With r²SCAN+rVV10, we obtain for bis(cyclopentadienyl)ruthenium adsorbed on a full inhibitor layer of butylphosphonic acid (bound by BuPO3H2 → PC4H10O3* + ½ H2; 5.7 per nm²), less one molecule per cell, on clean Ru(0001) surface (1.57 nm² cell) (remark: not checked against measurements; the reference layer relaxed to a lower form) a molecular adsorption energy (negative if bound) of -0.53 eV.